## hexagonal LiBaAs [P6̄m2], Li_Ba, under the most favorable growth conditions for the defect
r2SCAN+rVV10 with HSE06 band edges results
formation energy (charge +3, Fermi level at VBM): 2.35 eV
formation energy (charge 0, Fermi level at VBM): 2.20 eV
formation energy (charge -1, Fermi level at VBM): 2.21 eV

## monoclinic Sc₅Rh [C2/m], (100) surface plane, Sc termination above Sc and ScRh
DFT (r2SCAN) results
surface relaxation Δz of the outer Sc atoms (relative to the slab center, outward positive): -0.17 Å

## tetragonal ordered KMgAs₀.₅P₀.₅ [P4mm], O_As, under the most favorable growth conditions for the defect
r2SCAN+rVV10 with HSE06 band edges results
formation energy for E_F in the middle of the band gap: 1.55 eV

## orthorhombic SrIn [Fdd2], (131) surface plane, 2 Sr termination above In and, on the other side, Sr termination above Sr and In
DFT (r2SCAN) results
γ_avg: 0.65 J/m2
directionally averaged mean tensile surface stress f: 0.2 N/m

## monoclinic Ba₂GaBiP [P2₁/m], (100) surface plane, P termination above Ba
r2SCAN+rVV10 results
work function Φ: 2.74 eV

## tetragonal V₂Pd₃ [I4/mmm], (001) surface plane, Pd termination above V
DFT (r2SCAN) results
sphere-integrated magnetic moment of the topmost vanadium atoms: 1.66 Bohr magnetons

## orthorhombic Y₃ScO₆ [Cmc2₁], N_O, 4a (0, 0.48, 0.83)
hybrid DFT (HSE06) results
ε(0/-) − E_v: 2.06 eV
E_c − ε(0/-): 3.34 eV

## monoclinic In₆Se₇ [P2₁/m], Cl_Se, crystallographic site 2e, x/a = 0.83, y/b = 0.25, z/c = 0.97
hybrid DFT (HSE06) results
remark: further charges may be stable
ε(+/0) − E_v: 0.31 eV
E_c − ε(+/0): 0.00 eV